Calculated properties

Formula, Symmetry, Functional, Relative AFQMC correction to the equilibrium volume [%]
Al3SiO5N, P1, AFQMC on the volume (against r2SCAN), 0.6
hexagonal Li3P, P63/mmc, AFQMC on the volume (against r2SCAN), -0.7
K2Mg(CO3)2, #166, AFQMC on the volume (against r2SCAN+rVV10), 1.3
orthorhombic MgGeN2, -, AFQMC on the volume (against r2SCAN), 0.7
Zn(BF4)2, #147, AFQMC on the volume (against r2SCAN+rVV10), 5.3
LiF, #225, AFQMC on the volume (against r2SCAN+rVV10), 2.3
alpha-B, #166, AFQMC on the volume (against r2SCAN), 0.0
SrBe2N2, I4/mcm, AFQMC on the volume (against r2SCAN), -0.2
BaSrSnO4, I4mm, AFQMC on the volume (against r2SCAN), -0.9
GaB4O6N, P63mc, AFQMC on the volume (against r2SCAN), 0.0
calcite-type AlBO3, -, AFQMC on the volume (against r2SCAN), 0.4
rock-salt BaTe, Fm-3m, AFQMC on the volume (against r2SCAN+rVV10), -0.1
CsZnSb, P-6m2, AFQMC on the volume (against r2SCAN+rVV10), 0.1
cubic Na3SbSe4, I-43m, AFQMC on the volume (against r2SCAN+rVV10), 0.6
ordered Ba0.75Sr0.25O, #221, AFQMC on the volume (against r2SCAN), -0.4